Computed values

## NbRh$_{3}$Ga$_{2}$ (#11)
DFT (r2SCAN) results
volumetric mass density: 10.40 g/cm^3
signed distance to the hull of all other phases (positive above): 25 meV per atom
cohesive energy per atom: 5.41 eV atom⁻¹
D(E$_{F}$): 0.32 per eV per atom

## Ac$_{2}$Hf$_{2}$O$_{7}$ (#227)
hybrid DFT (HSE06) results
calculated smallest valence-to-conduction band separation at the same k-point: 5.94 eV
calculated E$_{g}$ (with SOC): 5.80 eV
volumetric mass density: 9.33 g/cm^3
signed distance to the hull of all other phases (positive above): -51 meV per atom

## PtSeO3 (P21/m)
HSE06+D3 results
magnetization M: 0.00 μ_B/atom

## ZrIn$_{3}$ (#139)
DFT (r2SCAN) results
calculated band gap E$_{g}$: 0.00 eV